crystal & symmetry & case & functional & calculated band gap [eV] & observed \\
\hline
La$_4$PtS$_2$Se & Imma & - & GGA-PBEsol & 0.00 & - \\
Sr8Ca & I4/mmm & - & HISS & 0.00 & - \\
Fe$_3$Ir & R-3m & - & HSE06 hybrid DFT & 0.00 & - \\
HC2N3 & Cmc21 & (110) surface, 7.7 Å film & optB86b-vdW & 3.08 & - \\
(110) SbScSe surface & P4/nmm & 5.4 Å film & DFT-LDA & 0.00 & - \\
Mn4PdNi5 & Pmmm & - & PBEsol+DMFT & 0.00 & - \\
MnRhNiGa & F-43m & - & HSE03 & 0.00 & - \\
HfO$_8$W$_2$ & P-3m1 & - & DFT-LDA & 3.55 & - \\
PSb$_5$Y$_6$ & C2/m & - & HSE06 hybrid DFT & 0.00 & - \\
As$_5$Cs$_2$Mg$_2$PZn$_6$ & Fmm2 & - & mBJ & 1.05 & - \\
NaHgF3 & R3c & (11-20) surface, 11.7 Å film & HSE06 hybrid DFT & 3.81 & - \\
LuVO3 & Pnma & (100) surface, 8.3 Å film & HSEsol & 2.47 & - \\
BaO$_5$Se$_2$ & C2/c & nanosheet, 1 layer & HSE06+D3 & 4.81 & - \\
(001) Cu$_4$Ni$_5$ surface & I4/mmm & 7.0 Å film & HSE06 hybrid DFT & 0.00 & - \\
AlAuTi & P-6m2 & - & r2SCAN meta-GGA & 0.00 & - \\
(110) AgAl$_3$Ni$_2$ surface & P4/mmm & 4.1 Å film & r²SCAN+rVV10 & 0.00 & - \\
Ag$_4$Br$_8$CdHg & Amm2 & - & HSE06 hybrid DFT & 2.73 & - \\
CeCoC2 & Cc & (010) surface, 7.8 Å film & HISS & 0.00 & - \\
Ca2MgO3 & Immm & - & HSE06 hybrid DFT & 5.85 & - \\
(001) V surface & Pm-3n & 4.1 Å film & GGA-PBEsol & 0.00 & bulk V (Im-3m): band gap = 0 eV (a metal, no gap) \\
Sn3SiSe8 & C222 & - & HSE06 hybrid DFT & 0.89 & - \\
(0001) Co$_2$Ga$_2$Sn surface & P-3m1 & 4.9 Å film & HSE06 hybrid DFT & 0.00 & - \\
Mg2NiSi & P63/mmc & - & r2SCAN meta-GGA & 0.00 & - \\
cubic BaO$_3$Ti & Pm-3m & - & HISS & 3.99 & band gap = 3.41 eV (thermal gap from high-temperature equilibrium conductivity (above 600 C), conductivity minimum vs PO2) \\